First-principles data

crystal; space group; functional; formation energy referenced to the P-3c1 phases of Mg4Ta2O9 and Mg4Nb2O9 [meV/atom]
Mg4TaNbO9; P3c1; GGA-PBEsol; -0.493